Crystal & Space group & Theory & Bulk modulus [GPa] \\
\hline
LiO$_6$RhSi$_2$ & #146 & CHGNet 0.3.0 (machine-learned potential) & 187 \\